DFT results

| crystal | space group | case | method | result |
|---|---|---|---|---|
| NbTiTe | P4/nmm, no. 129 | on the lattice of TiNbSe | TPSS | DOS near E$_{F}$ (about ±0.2 eV) 0.748 states/eV per atom |
| Zr3Nb3Ir2 | Pmm2 | - | GGA-PBEsol | DOS near E$_{F}$ (about ±0.2 eV) 0.823 states/eV per atom |
| Sc5IrIn4 | P4/mmm | - | r²SCAN | DOS near E$_{F}$ (about ±0.2 eV) 0.774 states/eV per atom |
| Ir$_{3}$CoGe$_{2}$ | P$\bar{6}$m2, no. 187 | - | v2-sregTM | DOS near E$_{F}$ (about ±0.2 eV) 0.606 states/eV per atom |
| CuPdV$_{2}$ | P4/mmm, no. 123 | +1.5% shear strain between [001] and [110] | AM05 | DOS near E$_{F}$ (about ±0.2 eV) 0.987 states/eV per atom; ⟨v$_{F}$⟩ 3.119 10⁵ m/s; total energy per atom referenced to zero strain 1.136 meV/atom; tangential stress 1.877 GPa |
| Ti2VNi3 | R-3m | - | r2SCAN+rVV10 | DOS near E$_{F}$ (about ±0.2 eV) 1.273 states/eV per atom |
| BiGa$_{2}$Sr$_{2}$ | Cmmm, no. 65 | +1% biaxial strain in the (001) plane | r2SCAN+SOC | DOS near E$_{F}$ (about ±0.2 eV) 0.507 states/eV per atom; total energy per atom referenced to zero strain 0.884 meV/atom; mean in-plane normal stress in the tension-positive convention 0.680 GPa |
| CuIn3 | Pm-3m | - | LDA | DOS near E$_{F}$ (about ±0.2 eV) 0.437 states/eV per atom; ⟨v$_{F}$⟩ 12.71 10⁵ m/s |
| LaSc2Si4 | Immm | -1.5% biaxial strain in the (001) plane, other dimensions held | vdW-DF-C09 | DOS near E$_{F}$ (about ±0.2 eV) 0.432 states/eV per atom |
| Ge2Al2S5 | P-3m1 | - | r²SCAN | DOS near E$_{F}$ (about ±0.2 eV) 0.048 states/eV per atom |
| AlZn$_{3}$Ba$_{4}$ | Pmm2, no. 25 | - | r²SCAN | DOS near E$_{F}$ (about ±0.2 eV) 0.705 states/eV per atom |
| Sn$_{2}$CrHf$_{6}$ | P$\bar{6}$2m, no. 189 | +3.6% biaxial strain in the (10-10) plane | WC | DOS near E$_{F}$ (about ±0.2 eV) 0.799 states/eV per atom |